Computed values

formula & symmetry & method & theoretical HOMO-LUMO gap [eV] \\
\hline
AlIn$_7$P$_2$Sb$_6$ & Pm & HSE06 & 0.048 \\